First-principles data

gas-phase dissociation ZnEt(CF3) → Zn(CF3) + C2H5 by B2GP-PLYP-D3(BJ)//ωB97X-D3(BJ) (remark: not checked against measurements) -> bond dissociation energy at 0 K 2.85 eV
N₂O adsorbate on non-crystalline SiO₂ with an areal density of 4.1 Si-CH₃ groups per nm², adsorbed as the whole molecule, 0.69 per square nanometre by r2SCAN+rVV10 (remark: not checked against measurements; one small patch, and a learned potential made the glass) -> adsorption energy, negative when adsorption is favourable -0.32 eV
cubic Au [Fm3̄m], Cu solute–vacancy exchange jump into a neighboring Au site, jump vector (0, 0.5, 0.5) in fractional coordinates, jump length 2.92 Å by RPBE (remark: not checked against measurements) -> energy barrier E_b 0.41 eV
Pca2_1 Hf₀.₅Zr₀.₅O₂ (011) slab in vacuum (8 cation layers), c-axis polarization, alternating hafnium and zirconium planes, uptake of 4 H₂O per face, negative face gaining 1 H⁺ from the positive face, both per 37 Å² cell by LDA on r2SCAN+rVV10 geometries (remark: not checked against measurements; rough, as the bare film leaves this phase) -> total adsorption energy E_ads of H₂O per cell, referenced to the clean film (negative = exothermic) -11.801 eV
hexagonal InN, point defect C_In by HSE06 -> d_NN(C–N) at q = +1 1.41 Å, magnitude of the C displacement from its lattice site for defect charge +1 0.69 Å
reaction Cu(dmap)* + H* → Cu* + Hdmap* on Al-terminated θ-CuAl2(001), Hdmap: 1-dimethylamino-2-propanol, dmap: 1-dimethylamino-2-propoxide by rev-vdW-DF2 (remark: this method puts whole depositions too far uphill; the surface itself rearranges) -> reaction energy for separately adsorbed reactants and products 1.11 eV
O-site N in amorphous In-Ga mixed oxide ([In]:[Ga] = 2:1), on a host O site, original nearest neighbours Ga (1.85 Å), Ga (1.87 Å) and In (2.30 Å) by HISS (remark: a learned potential made the glass; not checked against measurements, and a related check on crystals missed; one site in one model; may include the glass's own relaxation) -> transition level (+/-) below E_c 0.97 eV, transition level (+/-) above E_v 2.34 eV
bare Ru(0001) surface, Cl atom (bonded to Zr, and to Ru of the surface; one of 2 alike) of intact adsorbed ZrCl4, areal coverage of 0.99 per square nanometer by RPBE ΔSCF on r2SCAN+rVV10 geometries (remark: its lab check passed, but had no case like this) -> Cl 2p3/2 binding energy (referenced to the Fermi level, calibrated to one measured line) 198.64 eV
gas-phase reaction Al(CH3CH(CH2)CH3)2Cl → Al(CH3CH(CH2)CH3)(CH3CHCH2)Cl + CH3 by PBE0-D3(BJ) (remark: not checked against measurements) -> molar reaction enthalpy at 298 K 310.0 kJ/mol, Δ_rS(298 K, 1 bar) 172 J/(mol K)
O adsorbed on clean RuAl(110), coverage 23.9 nm⁻², surface unit cell of 1.00 nm² by r2SCAN+rVV10 (remark: a rebuilt layer, which a real surface needn't reach; r2SCAN+rVV10's magnetism here may be an artefact) -> ⟨q_Bader⟩ before modification, surface Al sites taking up 4 added O 1.72 e, ⟨q_Bader⟩ after modification, surface Al coordinated by 4 added O 2.45 e, avg. Al-Ru back bond length, surface before modification, intact bonds, surface Al with 4 added O 2.571 Å, final mean length of surviving Al–Ru back bonds at surface Al coordinated by 4 added O 2.807 Å
loss of one H atom from adsorbed SiHCl₃ to the surface, forming SiCl₃* and H*, on Si-terminated TiSi₂ (C54) (111) by optB88-vdW//rev-vdW-DF2 (remark: not checked against measurements; an adsorbed state has a lower form, perhaps behind a barrier; a pose with a barely broken bond is lower) -> reaction energy for separately adsorbed reactants and products -0.62 eV
tetragonal Al₃Ti [I4/mmm], point defect Nᵢ, at 1 bar N₂, assuming no compound formation by PBEsol on rescaled r2SCAN geometries (remark: not checked against measurements; beyond the dilute limit, so only a formal value) -> log10 of the nitrogen solubility (atoms per host atom) at 100 °C 10.1, log10 of the nitrogen solubility (atoms per host atom) at 400 °C 3.6, log10 of the nitrogen solubility (atoms per host atom) at 800 °C 0.6
F/diamond(100), coverage 4.0 F nm⁻², adsorbed on the clean 2×1 reconstruction with symmetric dimers, surface unit cell of 1.01 nm² by r2SCAN+rVV10 (remark: r2SCAN+rVV10's magnetism here may be an artefact) -> average Bader charge on added F atoms coordinated to 1 C -0.67 e, mean F-C bond length for added F bonded to 1 C 1.363 Å
C in-diffusion at Si-terminated tetragonal WSi₂(112), 1.2 × 10¹⁴ C atoms/cm², migration from the most favorable site no deeper than 2.15 Å to the most favorable one 2.15–4.3 Å deep by rev-vdW-DF2 (remark: not checked against measurements; the saddle leads to a state with a displaced host atom) -> overall activation barrier E_a (not ZPE-corrected) 1.62 eV, zero-point energy (ZPE) contribution to the activation barrier -0.05 eV, rate prefactor ν at 300 °C 1.1e+13 s⁻¹
aqueous-phase ligand exchange between [VO(OH)₃] and H₄SiO₄ yielding [VO(H₃SiO₄)(OH)₂] + H₂O, ligand, in any protonation state: silicate by ωB97M-V/C-PCM//B3LYP-D4 with no outer waters (remark: not checked against measurements, and ωB97M-V/SMD's mean absolute error on binding constants is 8.1 log units) -> log K_eq at 25 °C 0.0
O adsorbed on clean NiAl(110), coverage 1.1 nm⁻², removal of one surface atom as Ni(g), surface unit cell of 0.92 nm² by r2SCAN+rVV10 (remark: not checked against measurements; an upper bound) -> energy of removal at the most favourable site found, using surface ligands where any are needed 5.32 eV
an isolated pair of neutral Al and Co atoms, lowest electronic state found, relative to the separate atoms by scalar-relativistic CCSD(T) (remark: not checked against measurements) -> two-body interaction energy at 0.45 Å separation 951.4 eV, two-body interaction energy at 0.5 Å separation 701.1 eV, two-body interaction energy at 0.6 Å separation 404.9 eV, two-body interaction energy at 0.7 Å separation 246.7 eV, two-body interaction energy at 0.8 Å separation 148.7 eV, two-body interaction energy at 0.9 Å separation 88.62 eV
gaseous ScH, name: scandium monohydride by binary-encounter-Bethe (BEB) theory on Hartree-Fock orbitals with an ωB97M-V threshold (remark: not checked against measurements; its ionization threshold is unsure; Hartree-Fock's electronic state may differ from DFT's; a ground state's spin is unsure; spin-contaminated) -> ionization rate constant K_iz for Maxwellian electrons at T_e = 2 eV 1.8e-15 m³/s, ionization rate constant K_iz for Maxwellian electrons at T_e = 3 eV 7.2e-15 m³/s, ionization rate constant K_iz for Maxwellian electrons at T_e = 5 eV 2.5e-14 m³/s, ionization rate constant K_iz for Maxwellian electrons at T_e = 10 eV 7.3e-14 m³/s
gas-phase dissociation GaHEt → GaH + C2H5 by B2GP-PLYP-D3(BJ)//ωB97X-D3(BJ) (remark: not checked against measurements) -> bond dissociation energy at 0 K 1.28 eV
(0001)-oriented β-Si₃N₄ with surface concentrations of 6.0 × 10¹⁴ NH₂/cm² and 6.0 × 10¹⁴ NH/cm², surface N atom (bonded to 2 H and Si, and to Br of the adsorbate; donating an H bond to N; level with the adsorbate-free surface's top heavy atom) beside intact adsorbed Br2, areal coverage of 0.67 per square nanometer by HSE06 ΔSCF on r2SCAN+rVV10 geometries (remark: its lab check passed, but had no case like this) -> N 1s binding energy (referenced to the vacuum level of the adsorbate-free surface, calibrated to one measured line) 402.71 eV, N 1s relative binding energy (substrate line set to zero) 2.27 eV
surface reaction Al(CH₃CH(CH₂)CH₃)3F(ads) → Al(CH₃CH(CH₂)CH₃)2F(ads) + CH₃CH(CH₂)CH₃(ads) on RhAl(110) with mixed Al/Rh termination by rev-vdW-DF2 (remark: this method missed its lab check) -> E_a from the adsorbed reactant 0.67 eV
amorphous InGaZnO4 of low density (5.53 g/cm³), O atom (bonded to 1 Ga and 2 Zn; 3.29 Å from the defect) at an O vacancy holding two H (charge 0; as two H on metals; the missing O was bonded to 1 Ga and 2 Zn; nearest metals Zn at 1.7 Å, Ga at 2.2 Å, Zn at 2.6 Å, Zn at 3.3 Å and Ga at 3.7 Å) by r2SCAN (remark: not checked against measurements; a learned potential made the glass; includes a lasting rearrangement of the glass; with the core hole its sign may differ) -> initial-state O 1s core-level shift (CLS) from the mean O binding energy in the defect-free film 0.04 eV, initial-state O 1s core-level binding energy shift relative to the same atom in the defect-free structure 0.36 eV
α-PbO₂-type polymorph of TiO₂ with 2 substitutional Ga (Ti site) and 1 O vacancy per 16 TiO₂ units, lowest-energy configuration found, zero stress, space group P1 by r2SCAN+rVV10 (remark: not checked against measurements; the α-PbO2-type cell's phonons weren't tested) -> average distance from Ti to its bonded neighbors 1.937 Å, effective number of nearest neighbors around Ti 5.5, average distance from Ga to its bonded neighbors 1.919 Å, effective number of nearest neighbors around Ga 4.8
zinc-blende GaAs, point defect Sn_As, charge -1, atom: As with 4 Ga at 2.43 to 2.46 Å, 4.1 Å from the defect by PBEsol ΔSCF on r2SCAN geometries (remark: such values missed their lab check; one k-point can split like atoms by about 0.3 eV) -> As 3d binding energy shift with respect to the pristine bulk -0.26 eV